Calculated properties

Within r2SCAN, GaP (F-43m) (in tension along [100], other stresses relaxed) is found to have an initial modulus of elasticity of 105 GPa. GeTe (R3m, #160) (polar rhombohedral structure, in tension along [0001], other stresses relaxed) was studied in r2SCAN, where its initial modulus of elasticity equals 25 GPa. NbN (Fm-3m, #225) (in tension along [110], other stresses relaxed) was studied in r2SCAN (remark: in r2SCAN the structure is unstable, or nearly so, even before it's strained), where its initial modulus of elasticity equals 223 GPa. Within r2SCAN, SiC (P6<sub>3</sub>mc, #186) (4H polytype, in tension along [10-10], other stresses relaxed) is found to have an initial modulus of elasticity of 503 GPa. Within r2SCAN, InAs (F-43m, #216) (in tension along [110], other stresses relaxed) is found to have an initial modulus of elasticity of 78 GPa. Within r2SCAN, RuAl (Pm-3m, #221) (in tension along [221], other stresses relaxed) is found to have an initial modulus of elasticity of 321 GPa. Within r2SCAN, NiAl (Pm-3m, #221) (in compression along [100], other stresses relaxed) is found to have an initial modulus of elasticity of 117 GPa.